Computed values

Compound & Symmetry & Case & Method & Remark & Substitution energy [eV] \\
\hline
SnSSe & C2 & As substituting for Se (site 2 of 2), 1 in 8 & MACE-MPA-0 (machine-learned potential) & - & 1.30 \\
SnGe & Imm2 & substitutional phosphorus on the germanium site (site 3 of 5), 1-in-15 replacement & GGA-PBE & doubtful: it relaxed to a cell whose proportions differ from the given one's by over 8% & 0.27 \\
Ba$_{2}$CuHgS$_{4}$ & P4/mmm & substitutional gallium on the mercury site, 1-in-4 replacement & GGA-PBEsol & doubtful & 0.40 \\
La2AuAgSb4 & P-4m2 & Cu substituting for Ag, 1 in 4 & r2SCAN meta-GGA & doubtful: it includes the strain energy of another functional's geometry & 0.16 \\
Ti$_{6}$TaVC$_{4}$ & Cm & substitutional tungsten on the titanium site (site 4 of 4), 1-in-12 replacement & r2SCAN meta-GGA & - & 1.07 \\
alpha-GeTe & R3m & As substituting for Te, under +1% of biaxial strain in the (0001) plane, 1 in 16 & PET-MAD-S 1.6 (machine-learned potential) & - & 0.50 \\
Si$_{5}$C$_{2}$Ge$_{3}$ & C2 & substitutional phosphorus on the germanium site (site 1 of 2), 1-in-9 replacement & PBE+D3(BJ) & doubtful: it includes the strain energy of another functional's geometry & 0.46 \\
Mg$_{16}$ScAl$_{12}$ & I$\bar{4}$3m & substitutional indium on the magnesium site (16-fold site), 1-in-16 replacement & GGA-PBEsol & - & 0.12 \\
GaAl$_{5}$As$_{6}$ & Cm & substitutional germanium on the arsenic site (site 2 of 6), 1-in-18 replacement & optB86b-vdW & doubtful: it includes the strain energy of another functional's geometry & 1.60 \\
RhPtO$_{4}$ & Cmmm & substitutional bismuth on the platinum site, 1-in-4 replacement & GGA-PBE & - & -0.66 \\
MgCdZnO3 & P21/m & Ga substituting for Cd, 1 in 4 & PET-OMat-S (machine-learned potential) & doubtful: it relaxed to a cell whose proportions differ from the given one's by over 8% & -0.12 \\
VIr$_{3}$ & I4/mmm & substitutional silver on the iridium site (site 2 of 2), 1-in-24 replacement & r2SCAN meta-GGA & - & 1.58 \\
HZO & P$\bar{4}$m2 & substitutional fluorine on the oxygen site (next to 2 Hf), 1-in-16 replacement & SevenNet-0 (machine-learned potential) & - & 0.74 \\
ferroelectric lithium tantalate & - & substitutional zirconium on the tantalum site, 1-in-8 replacement & PET-OMat-S (machine-learned potential) & - & 0.57 \\
silver aluminum telluride & R$\bar{3}$m & substitutional antimony on the tellurium site, 1-in-14 replacement & PET-MAD-S 1.6 (machine-learned potential) & - & 0.97 \\
TiNbCuAl$_{5}$ & P4/mmm & substitutional tantalum on the niobium site, 1-in-4 replacement & r2SCAN meta-GGA & - & 0.35 \\
KNaTiF$_{6}$ & F$\bar{4}$3m & substitutional barium on the potassium site, 1-in-4 replacement & GGA-PBE & - & -1.40 \\
Au5Sn & R32 & Al substituting for Sn, 1 in 4 & PET-OMAD-S (machine-learned potential) & - & -0.71 \\
filled skutterudite CeOs$_{4}$P$_{12}$ & - & substitutional germanium on the phosphorus site, 1-in-24 replacement & GGA-PBE & doubtful: it includes the strain energy of another functional's geometry & 1.65 \\
PtIn2 & Fm-3m & Zn substituting for In, 1 in 16 & GGA-PBEsol & - & 0.43 \\
TaNbN$_{2}$ & Imm2 & substitutional carbon on the nitrogen site (next to 4 Nb and 2 Ta), 1-in-16 replacement & r2SCAN meta-GGA & - & 1.82 \\
Zn$_{3}$In$_{2}$S$_{6}$ & P3m1 & substitutional copper on the zinc site (site 3 of 3), 1-in-9 replacement & vdW-DF-cx & doubtful: it includes the strain energy of another functional's geometry & 0.87 \\
Cd$_{3}$HgS$_{4}$ & Amm2 & substitutional aluminum on the mercury site, 1-in-4 replacement & GGA-PBEsol & - & -1.40 \\
BiSbSe$_{3}$ & - & substitutional titanium on the bismuth site in a sheet, 1-in-4 replacement & GGA-PBEsol & - & -1.45 \\